{"compound": "an isolated pair of neutral S and Te atoms", "system": "lowest electronic state found, classical scattering by the repulsive part of the potential, by centre-of-mass energy", "method": "scalar-relativistic ωB97M-V", "remark": "not checked against measurements; the basis may hold a barely bound electron too tightly", "momentum-transfer cross section (at 3000 eV) [Å²]": 0.645}
{"compound": "isolated neutral N–Ta atom pair", "system": "lowest electronic state found, classical scattering, repulsive part of the potential, vs. center-of-mass energy", "method": "scalar-relativistic LDA", "remark": "not checked against measurements", "momentum-transfer cross section (at 100 eV) [Å²]": 2.59, "momentum-transfer cross section (at 300 eV) [Å²]": 1.63, "momentum-transfer cross section (at 1000 eV) [Å²]": 0.845, "momentum-transfer cross section (at 3000 eV) [Å²]": 0.405}
{"compound": "isolated neutral Cr–Sn atom pair", "system": "lowest electronic state found, classical scattering, repulsive part of the potential, vs. center-of-mass energy", "method": "scalar-relativistic PBE0", "remark": "not checked against measurements", "momentum-transfer cross section (at 100 eV) [Å²]": 4.56, "momentum-transfer cross section (at 300 eV) [Å²]": 2.76, "momentum-transfer cross section (at 1000 eV) [Å²]": 1.44, "momentum-transfer cross section (at 3000 eV) [Å²]": 0.758}
{"compound": "isolated neutral Ni–Ga atom pair", "system": "lowest electronic state found, classical scattering, repulsive part of the potential, vs. center-of-mass energy", "method": "scalar-relativistic MP2", "remark": "not checked against measurements; far from CCSD(T), as second order isn't enough", "momentum-transfer cross section (at 100 eV) [Å²]": 3.53, "momentum-transfer cross section (at 300 eV) [Å²]": 2.24}
{"compound": "isolated neutral Si–Ca atom pair", "system": "lowest electronic state found, classical scattering, repulsive part of the potential, vs. center-of-mass energy", "method": "scalar-relativistic MP2", "remark": "not checked against measurements", "momentum-transfer cross section (at 100 eV) [Å²]": 3.35, "momentum-transfer cross section (at 300 eV) [Å²]": 1.85, "momentum-transfer cross section (at 1000 eV) [Å²]": 0.791, "momentum-transfer cross section (at 3000 eV) [Å²]": 0.343}
{"compound": "isolated neutral Ne–Bi atom pair", "system": "lowest electronic state found, classical scattering, repulsive part of the potential, vs. center-of-mass energy", "method": "scalar-relativistic LDA", "remark": "not checked against measurements", "momentum-transfer cross section (at 100 eV) [Å²]": 3.76, "momentum-transfer cross section (at 300 eV) [Å²]": 2.30, "momentum-transfer cross section (at 1000 eV) [Å²]": 1.17, "momentum-transfer cross section (at 3000 eV) [Å²]": 0.576}
{"compound": "an isolated pair of neutral F and Cr atoms", "system": "lowest electronic state found, classical scattering by the repulsive part of the potential, by centre-of-mass energy", "method": "scalar-relativistic PBE0", "remark": "not checked against measurements", "momentum-transfer cross section (at 100 eV) [Å²]": 2.18, "momentum-transfer cross section (at 300 eV) [Å²]": 1.24, "momentum-transfer cross section (at 1000 eV) [Å²]": 0.618, "momentum-transfer cross section (at 3000 eV) [Å²]": 0.266}
{"compound": "an isolated pair of neutral Mg and Cl atoms", "system": "lowest electronic state found, classical scattering by the repulsive part of the potential, by centre-of-mass energy", "method": "scalar-relativistic LDA", "remark": "not checked against measurements", "momentum-transfer cross section (at 100 eV) [Å²]": 2.82, "momentum-transfer cross section (at 300 eV) [Å²]": 1.47, "momentum-transfer cross section (at 1000 eV) [Å²]": 0.682, "momentum-transfer cross section (at 3000 eV) [Å²]": 0.274}